Calculated properties

When a Si atom (in Cl4Si2; bonded to 3 Cl and Si) of the adsorbed product of the step O-H* + O-Si(SiCl3)Cl2* → (O)2Si(SiCl3)Cl* + HCl (earlier: Si2Cl6 binds at O-H and loses Cl as HCl; SiCl3 = trichlorosilyl) on OH/H-terminated Si(100)-(2×1) (one of each per dimer, all OH on the same side of the dimer row) (coverage 0.85 per nm²) is calculated with r2SCAN ΔSCF on r2SCAN+rVV10 geometries (remark: its lab check passed, but had no case like this; the surface is metastable, as it has a lower form; the product may have lower forms), the Si 2p3/2 core-level binding energy (CLBE, from the surface's pre-adsorption vacuum level, aligned to one measured peak) is 107.41 eV, the Si 2p3/2 CLS relative to the substrate component is 3.84 eV, the initial-state contribution to the Si 2p3/2 core-level shift relative to the substrate peak is 2.24 eV and the Si 2p3/2 core-level shift from the substrate line (final-state part only) is 1.60 eV.
When a surface Si atom (bonded to 4 Ni, and to C and Co of the adsorbate; 0.2 Å above the adsorbate-free surface's top heavy atom) beside intact adsorbed CoCp(CO)2 on clean NiSi(010) (Pnma setting, b the shortest axis) (coverage 0.89 per nm²) is calculated with RPBE ΔSCF on r2SCAN+rVV10 geometries (remark: its lab check passed, but had no case like this; the thin slab distorts; the surface is metastable, as it has a lower form; partly dissociated, with a bond stretched by over 18%), the Si 2p3/2 binding energy (referenced to the Fermi level, calibrated to one measured line) is 99.54 eV and the Si 2p3/2 CLS relative to the substrate component is -0.13 eV.
When a surface Si atom (bonded to 3 N, and to O of the adsorbate; 0.2 Å above the adsorbate-free surface's top heavy atom) beside intact adsorbed MeOH on pristine (10-10) facet of β-phase Si3N4 (coverage 0.76 per nm²) is calculated with PBEsol ΔSCF on r2SCAN+rVV10 geometries (remark: its lab check passed, but had no case like this), the Si 2p3/2 core-level binding energy (CLBE, from the surface's pre-adsorption vacuum level, aligned to one measured peak) is 108.27 eV and the Si 2p3/2 CLS relative to the substrate component is 1.00 eV.